According to r2SCAN+rVV10, the reaction O-Zr(NMe2)3* + H2S → O-Zr(NMe2)2(SH)* + HNMe2 (co-reactant's ligand exchange; following O-H* + Zr(NMe2)4 → O-Zr(NMe2)3* + HNMe2; the grafted Zr is bonded to one O and one OH of the surface) on (101) surface of α-cristobalite SiO2 with 4.9 Q³ silanols per nm² (1.63 nm² supercell) (remark: the starting surface has a lower form) has a ZPE(TS) − ZPE(adsorbed reactants) of -0.04 eV, a zero-point vibrational energy (ZPVE) correction to the transition state energy with respect to the isolated reactants of 0.03 eV, a ΔZPE_ads (pre-reaction state) of 0.07 eV and a ZPE contribution to ΔE_rxn (separated products relative to separated reactants) of 0.16 eV.
At the r2SCAN+rVV10 level, the etch step (*Ge)SiHF2 → *GeH + SiF2(g) (SiF2 leaving) on Ge(111), with one H on each top Ge atom (1.25 nm² cell) shows a ZPE correction to the activation barrier of -0.09 eV and a zero-point energy correction to ΔE_rxn, products separated of -0.09 eV.
According to r2SCAN+rVV10, the etch step (*Si)2(*SiH)SiF + HF(g) + HF(g) → (*Si)2SiF2 + *SiH2 + HF(g) (HF breaking the Si-Si dimer bond, with a second HF as the proton's relay) on Si(100)-(2×1) slab fully H-capped at the dimers, one H per dimer atom (1.18 nm² surface cell) (remark: other bonds change too) has a ZPVE correction to the activation barrier from the adsorbed state of -0.12 eV and a ΔZPE‡ (separated reactants → TS) of 0.03 eV.
At the r2SCAN+rVV10 level, the reaction SiH3Cl(g) → SiH2Cl* + H* (dissociative adsorption; SiH2Cl goes to the Sn atom and H to the Ge atom) at neighbouring atoms of two dimers in one row (bare Ge and bare Sn) on unpassivated, adsorbate-free Ge(001) surface, 2×1 (2.56 nm² surface cell) shows a difference in zero-point energy between the transition state and the adsorbed state of -0.05 eV, a difference in zero-point energy between the transition state and the separated reactants of -0.04 eV, a zero-point vibrational contribution to ΔE_ads in the pre-reaction state of 0.01 eV and a ZPE correction to the reaction energy, separated reactants → product of 0.01 eV.